formula, symmetry, case, functional, remark, result
sapphire (alumina), -, "Hf_Al, charge -1, no free-carrier scattering, 1e20 defects/cm³, averaged over directions", PBEsol (partly with r2SCAN force constants) + T-matrix and Boltzmann transport, the same calculation in r2SCAN missed its lab check on dopants that give free carriers; the defect's scattering is probably a little low; may not be converged in the phonon mesh, 300 K lattice thermal conductivity with phonon MFPs boundary-limited to 20 nm 9.54 W m-1 K-1; 300 K lattice thermal conductivity with phonon MFPs boundary-limited to 100 nm 13.6 W m-1 K-1; 300 K lattice thermal conductivity with phonon MFPs boundary-limited to 1000 nm 18.2 W m-1 K-1
indium arsenide, -, "W_In, charge +1, 2 unpaired electrons, no free-carrier scattering, 1e20 defects/cm³", r2SCAN + T-matrix and Boltzmann transport, this method missed its lab check on dopants that give free carriers; the defect's scattering is probably a little low; leaves out scattering by the defect's spin or reorientation; the host's gap nearly or wholly closes in this functional, 300 K lattice thermal conductivity with phonon MFPs boundary-limited to 20 nm 2.86 W m-1 K-1; 300 K lattice thermal conductivity with phonon MFPs boundary-limited to 100 nm 6.07 W m-1 K-1; 300 K lattice thermal conductivity with phonon MFPs boundary-limited to 1000 nm 12.0 W m-1 K-1
zinc oxide, -, "Mn_Zn, charge +1, 4 unpaired electrons, no free-carrier scattering, 1e20 defects/cm³, averaged over directions", r2SCAN + T-matrix and Boltzmann transport, this method missed its lab check on dopants that give free carriers; leaves out scattering by the defect's spin or reorientation, LTC at 300 K with the defect modelled solely by its mass difference ΔM 47.7 W m-1 K-1
magnesium oxide, -, "Pd_Mg, neutral, 2 unpaired electrons, 1e20 defects/cm³", PBEsol (partly with r2SCAN force constants) + T-matrix and Boltzmann transport, the same calculation in r2SCAN missed its lab check; leaves out scattering by the defect's spin or reorientation, LTC at 300 K with the defect modelled solely by its mass difference ΔM 44.3 W m-1 K-1; lattice thermal conductivity at 300 K with defect scattering from force-constant changes only 49.0 W m-1 K-1
4H-silicon carbide, -, "Gd_C, 4H polytype, quasi-cubic (k) C site, charge +2, 1 unpaired electron, Gd relaxed off the site, no free-carrier scattering, averaged over directions", r2SCAN + T-matrix and Boltzmann transport, this method missed its lab check on dopants that give free carriers; the defect's scattering is probably a little low; leaves out scattering by the defect's spin or reorientation; may not be converged in the phonon mesh, "phononic thermal conductivity at 300 K with 1 × 10¹⁷ defects per cubic centimeter 420 W m-1 K-1; kL (300 K, defect conc. 1e18 cm⁻³) 378 W m-1 K-1; κ_lat(300 K) at a defect concentration of 1×10¹⁹ cm⁻³ 247 W m-1 K-1; lattice thermal conductivity at 300 K for a defect concentration of 1 × 10²⁰ cm⁻³ 86.7 W m-1 K-1"
monoclinic ZrO2, P21/c, "As on O's site, threefold O site, charge +5, As relaxed off the site, like an interstitial beside a vacancy, no free-carrier scattering, 1e20 defects/cm³, averaged over directions", PBEsol (partly with r2SCAN force constants) + T-matrix and Boltzmann transport, the same calculation in r2SCAN missed its lab check on dopants that give free carriers; the host's anharmonic force constants fit less well than usual, LTC at 300 K with the defect modelled solely by its mass difference ΔM 9.95 W m-1 K-1
indium gallium zinc oxide, R3m, "Fe_In, ordered model, charge +1, 4 unpaired electrons, no free-carrier scattering, 1e20 defects/cm³, averaged over directions", HSE06 (partly with r2SCAN force constants) + T-matrix and Boltzmann transport, "the same calculation in r2SCAN missed its lab check on dopants that give free carriers; the defect's scattering is probably a little low; leaves out scattering by the defect's spin or reorientation; the change in the bonds probably reaches beyond the atoms calculated; the real, disordered material conducts heat much less well", lattice thermal conductivity at 300 K with defect scattering from force-constant changes only 21.3 W m-1 K-1
gallium nitride, -, "Li_Ga, neutral, 2 unpaired electrons, 1e20 defects/cm³, averaged over directions", r2SCAN + T-matrix and Boltzmann transport, this method missed its lab check; leaves out scattering by the defect's spin or reorientation; the change in the bonds probably reaches beyond the atoms calculated; sensitive to a small gap between the defect's levels, 300 K lattice thermal conductivity with phonon MFPs boundary-limited to 20 nm 15.0 W m-1 K-1; 300 K lattice thermal conductivity with phonon MFPs boundary-limited to 100 nm 29.2 W m-1 K-1; 300 K lattice thermal conductivity with phonon MFPs boundary-limited to 1000 nm 50.8 W m-1 K-1